| Compound | Space group | Method | Lowest optical phonon at the zone centre (negative if imaginary) [cm⁻¹] |
|---|---|---|---|
| Sc2Pd2Zn | No. 71 | MACE-MPA-0 (machine-learned potential) | 61.50 |